Calculated properties

MoO2Cl2 adsorbed on 4H-SiC(0001), with one H on each top Si atom (0.98 nm² cell, gas at 10 Pa) was studied in transition-state theory on rev-vdW-DF2//r²SCAN+rVV10 (remark: not checked against measurements; on the hexagonally stacked one of this polytype's two terraces), where its log10 θ_eq of the intact molecule at 250 °C, neglecting reactions equals -10.4.
Within r2SCAN, an O atom (bonded to 4 In; 3.93 Å from the defect) at an O vacancy (charge 0; the missing O was bonded to 3 In; nearest metals In at 1.7 Å, In at 1.8 Å, In at 2.2 Å, In at 3.2 Å and Ga at 3.6 Å) in amorphous In-Ga-Zn oxide (In:Ga:Zn = 3:1:1) (remark: not checked against measurements; a learned potential made the glass; with the core hole its sign may differ) is found to have an initial-state ΔBE(O 1s) vs. the O mean in the defect-free film of 0.02 eV and a change in the atom's initial-state O 1s binding energy on introducing the defect of -0.01 eV.
Within rev-vdW-DF2, the reaction AlHF* → AlH* + F* on Al/Co-terminated CoAl(110) is found to have an aluminum-fluorine distance in the activated complex (bond being broken) of 2.72 Å, a ν_imag of the transition state (magnitude, slab frozen) of 126 1/cm, a net charge on the adsorbate at the saddle point (Bader partitioning) of 0.05 e and a ZPE difference between transition state and initial state of -0.02 eV.
Within scalar-relativistic r²SCAN, an isolated pair of neutral K and Ca atoms (lowest electronic state found, positive if the Ca end is positive) is found to have a dipole moment with the atoms 1.8 Å apart of -1.98 D, a dipole moment with the atoms 2 Å apart of -2.33 D, a dipole moment with the atoms 2.2 Å apart of -3.14 D, a dipole moment with the atoms 2.4 Å apart of -3.68 D, a dipole moment with the atoms 2.6 Å apart of -4.02 D and a dipole moment with the atoms 2.8 Å apart of -4.26 D.